First-principles data

compound & symmetry & case & functional & remark & result \\
\hline
a single Ru adatom on W(110) with Pd in a quarter of its top layer & - & - & GGA-PBEsol & the same calculation in r2SCAN+rVV10 missed its lab check on metal adatoms; the added element's arrangement is assumed & adsorption energy from the free atom (negative if bound) -7.487 eV \\
polar orthorhombic (Pca21) ZrO2 with Sm on 6.25% of the cation sites and compensating vacancies on 1.56% of the O sites & - & stress-free, one quasi-random Zr30Sm2O63 cell, lowest unconstrained path found for polarization reversal in 32 formula units & r2SCAN+rVV10 & not checked against measurements & switching barrier 28.4 meV per formula unit \\
the bcc Mo(110) / D513 Ni2Al3(11-20) junction & - & listed from the bottom up, matched at 9:2 surface cells, strained by up to 1.9%, each crystal's close-packed rows turned from the last one's by 12° & r²SCAN & this method missed its lab check; an idealized interface & work of adhesion (between the lower Mo and the upper Ni2Al3) 3.69 J/m² \\
diamond cubic Si & Fd$\bar{3}$m, cubic & substitutional Pd, charge +1, spin 1/2, about C3v symmetry, nucleus: Si with 4 Si at 2.34 to 2.35 Å, 2.34 Å from the atom with the most spin, mean of 3 alike & PBEsol on HSE06 geometries & - & net spin on the atom (in its Voronoi cell) 0.021 electrons \\